Simulation summary

rev-vdW-DF2 gives H8TiN2F6 (space group #164) (at 3 GPa) a median energy of the optical transitions of 10.76 eV.

PET-MAD-S 1.6 (machine-learned potential) gives K5H4F (space group #166) a formation energy of -0.82 eV per atom.

LDA gives Cs3Ag3As2 (space group R-3m) a theoretical smallest direct gap of 1.404 eV.

HSE gives ZnGe3C2 (space group P3m1) a theoretical band gap of 0.00 eV.

GGA-PBEsol gives AgBGeS4 (space group #82) a lattice constant a of 5.535 Å, a lattice constant c of 8.857 Å, a density of 3.912 g/cm³ and a mean distance to the nearest neighbour of 2.050 Å.

r²SCAN gives Cs2Rb2KCuSb2 (space group #166) a formation energy of -0.47 eV per atom.

r²SCAN gives ZrCo5 (space group #216) a volume of 12.7 Å³ per atom.

PET-OMat-S (machine-learned potential) predicts that SrLaFeSnO6 (space group Pc) (remark: not the ground state; without LO-TO splitting) has a highest zone-center phonon of 661 cm⁻¹.

MGGAC gives C5FeS5 (space group #15) an electron effective mass of 4.54 electron masses.

CHGNet 0.3.0 (machine-learned potential) predicts that Ga5As2Sb3 (space group R3m) (-0.75% biaxial strain in the (0001) plane) has an energy relative to the unstrained cell of 0.485 meV/atom and a mean in-plane stress, positive in tension of -0.307 GPa.

GGA-PBE gives Re4Mn9Co (space group #194) a lattice constant a of 7.603 Å and a lattice constant c of 8.050 Å.

rev-vdW-DF2 predicts that VZrPt2S8 (space group P3m1) has a volume of 19.1 Å³ per atom.